| crystal | space group | functional | elastic shear modulus [GPa] | modulus of elasticity [GPa] | ν | volumetric mass density [g cm⁻³] | incompressibility K [GPa] | universal anisotropy index A^U |
|---|---|---|---|---|---|---|---|---|
| magnesium tantalum niobium nitride Mg4TaNb3N8 | R-3m, No. 166 | r2SCAN | 158 | 384 | 0.22 | 6.66 | 228 | 0.16 |
| yttrium tungsten boride Y3WB7 | Cmcm, No. 63 | r2SCAN | 157 | 364 | 0.16 | 6.64 | 177 | 0.12 |
| trirutile cobalt antimonate | - | r2SCAN+U | 98.4 | 254 | 0.29 | 6.50 | 196 | 1.3 |
| Bi2RuO5 | P21/c | r2SCAN | 31.7 | 83.4 | 0.31 | 8.44 | 73.6 | 0.97 |